| Formula | Space group | System | Functional | Remark | Result |
|---|---|---|---|---|---|
| Li2FeSi2O6 | C2/c | - | PBE+U | - | volume 12.2 Å³ per atom |
| In10SbP3As6 | #1 | +4.5% shear, axes [001] and [100] | PBE0 | doubtful: the step to a band edge, which was taken from another method's bands, may not hold here | calculated smallest direct gap 1.214 eV |